Calculated properties

We ran r2SCAN-D4//ωB97X-D3(BJ) on the F-loss channel forming ClF2⁻ in DEA to gaseous ClF3 (remark: not checked against measurements) and found that its thermochemical reaction threshold ΔE(0 K) is -2.47 eV.
When the mean line of the regular Ge atoms inside the Ge in a stack of Ge(001) with an overlayer of GeO2 (model 2) is calculated with r2SCAN ΔSCF on HSE06 geometries (remark: one small model of the interface), the difference of the Ge 2p binding energy from that of gaseous GeH4 (the solid's counted from the valence band maximum of Ge, and the gas's from the vacuum level) is -7.46 eV.
When the dissociation of VBr3 into VBr2 and Br in the gas phase is calculated with CCSD(T)//ωB97X-D3(BJ) (remark: not checked against measurements; some of this molecule's thresholds have a large triples correction), the BDE(0 K) is 2.85 eV.
When interstitial N in InGaZnO4 (P2/m) (with its cations ordered, net spin 0 μB at charge +5 and 1 μB at charge +4) is calculated with r2SCAN meta-GGA (remark: one charge is never the lowest (negative U); an unsure charge correction; one charge would lose its carrier to a band; from an extrapolated curve; such values missed their lab check), the Franck–Condon shift d_FC in charge state +5, from the geometry of charge state +4 is 1.41 eV and the electron–phonon coupling strength (Huang–Rhys factor) in charge state +5, from the geometry of charge state +4 is 54.
We ran DFT-LDA on a 5-layer stack of MoS2 in AbA CaC BcB CbC BaB stacking (stacking listed bottom to top, anions in uppercase) (remark: not checked against measurements) and found that its Δz between the facing atomic planes of layers 1 and 2 (bottom layer = 1) is 2.893 Å, its Δz between the facing atomic planes of layers 2 and 3 (bottom layer = 1) is 2.897 Å, its Δz between the facing atomic planes of layers 3 and 4 (bottom layer = 1) is 2.929 Å and its Δz between the facing atomic planes of layers 4 and 5 (bottom layer = 1) is 2.895 Å.
We ran r2SCAN-D4//ωB97X-D3(BJ) on the reactant complex of the gas-phase reaction Ru(dmbd)(CO)2 + Si(OH)(NH2)3 → RuH(OSi(NH2)3)(dmbd)(CO)2 (singlet; second reactant: a molecular model of a silanol on nitride; surface modeled: silicon nitride; dmbd: 2,3-dimethylbutadiene) (remark: not checked against measurements) and found that its enthalpy change from the free reactants at 298 K is -114.1 kJ/mol.
When a-Ir80C20 (melt-quench model, fixed atomic positions) is calculated with PBEsol + Kubo-Greenwood (remark: the same calculation in r2SCAN missed its lab check on glasses; some light atoms bonded to each other; not fully relaxed; a learned potential made the glass), the resistivity at 0 K is 115 μΩ·cm.
When Y2Ni12As7 (P-6) (r2SCAN structure) is calculated with r2SCAN with spin–orbit coupling + Boltzmann transport with a constant mean free path (remark: the same calculation in r2SCAN missed its lab check; so anisotropic that a polycrystal's value can lie far from the mean), the apparent carrier conc. n_Hall at 295 K (from magnitude of avg. R_H) is 0.809 ×10²² cm⁻³ and the μ_Hall/ℓ (T = 295 K, MFP ℓ in nm) is 2.81 cm²/(V s).
When the gas-phase dissociation VCp → V + Cp is calculated with PBE0-D3(BJ)//ωB97X-D3(BJ) (remark: not checked against measurements; a ground state's spin is unsure), the BDE(0 K) is 3.91 eV.
We ran DFT (PBEsol) on polar orthorhombic (Pca21) Hf0.5Zr0.5O2 with Sc on 6.25% of the cation sites and compensating vacancies on 1.56% of the O sites ((111) film with ε_xx = ε_yy = -3% in the film plane, one quasirandom Hf15Zr15Sc2O63 supercell, monodomain, index 1 for the long axis, index 3 for the polarization direction relative to fluorite) (remark: not checked against measurements) and found that its effective thin-film piezoelectric coefficient d33,f (substrate-clamped, along the surface normal) is -3.60 pm/V.
When the reaction Cl* + H* → HCl(g) (recombinative desorption) at neighbouring atoms of two dimers in one row (Si-Cl and Si-H) on otherwise clean Si(001)-2×1, with one Ge atom just under the site (2.36 nm² cell) is calculated with r2SCAN+rVV10, the difference in zero-point energy between the separated products and the reactant state (products minus reactant) is -0.08 eV.
When a Si_3≡Si• centre near the interface of SiO2 on Si0.75Ge0.25(001) strained to Si (0.8 Å into the Si0.75Ge0.25 from interface 2, total charge 0, reaction: Si-H + H′2 → Si-H′ + HH′) is calculated with r2SCAN+rVV10 (remark: one path at one site in one model; the same calculation in HSE06 missed its lab check), the energy of the reaction's starting structure, taking the isolated uncharged passivated site plus H2 in vacuum as zero is 0.16 eV, the transition state (TS) energy with the non-interacting neutral passivated defect and H2 gas molecule as the reference is 2.61 eV and the relative energy of the final state (zero = neutral passivated site alone + H2 gas) is 0.16 eV.
When a defect pair of Ni in an interstitial position and substitutional S in diamond cubic Si (Fd-3m, No. 227) (spin magnetic moments of 0 and 1 μB in charge states +2 and +1, respectively) is calculated with HISS (remark: other motions may carry the capture; such barriers missed their lab check, and real ones can be far lower), the E_b (Marcus), electron capture, q = +2 is 0.38 eV.
When a defect pair of a native O interstitial and H in an interstitial position in beta-Ga2O3 (C2/m, No. 12) (lowest formation energy configuration for each q) is calculated with r2SCAN meta-GGA (remark: not checked against measurements), the Ω_rel for q = -1 with E_F at the valence-band maximum is 16.2 Å3, the V_rel (q = -1, E_F = CBM) is 9.0 Å3, the rate of change of the formation energy with equibiaxial tensile strain in (001), charge -1, Fermi level at the top of the valence band is -278 meV/% and the dE^f/dε under [100] uniaxial tension, charge state -1, E_F = E_V is -70 meV/%.
We ran transition-state theory on ωB97M-V//r2SCAN+rVV10 on the reaction C2H2N3* + H2 → triazole + H* at a full inhibitor layer of 1,2,4-triazole (bound by triazole + OH* → C2H2N3* + H2O; 2.7 per nm²) on amorphous Al2O3 with 7.2 OH/nm² (in-plane cell area 1.11 nm², pressure of the gas 10 Pa) (remark: r2SCAN+rVV10 missed its lab check on layers' densities and losses; one patch of a glass that a learned potential made; the slab has a lower form) and found that its log10(net TOF / s⁻¹) at 150 °C, without competing reactions is -30.9, its log10(net TOF / s⁻¹) at 250 °C, without competing reactions is -24.5, its log10(net TOF / s⁻¹) at 350 °C, without competing reactions is -20.1 and its log10(net TOF / s⁻¹) at 450 °C, without competing reactions is -16.9.
We ran r2SCAN with spin–orbit coupling on LuNiGa2 (Cmcm) (r2SCAN structure, axes a < c < b) and found that its G/A (ballistic) across (111) is 0.512 ×10¹⁵ S/m².